At the PET-OMat-S (machine-learned potential) level, GaV$_{6}$Ta$_{4}$Si (P$\bar{3}$m1, #164) shows a G$_{VRH}$ of 70.36 GPa, an aggregate Young's modulus Y (VRH) of 187.1 GPa, an elastic modulus C$_{11}$ of 254.8 GPa, an elastic modulus C$_{12}$ of 134.5 GPa, an elastic modulus C$_{13}$ of 141.4 GPa and an elastic modulus C$_{33}$ of 311.8 GPa.